Computed values

Task: estimate the HSE result for CaPdAl [P4/nmm].
Answer: calculated electronic band gap 0.00 eV

Task: estimate the HISS result for In₃GaN₄ [P4̄3m].
Answer: calculated electronic band gap 1.78 eV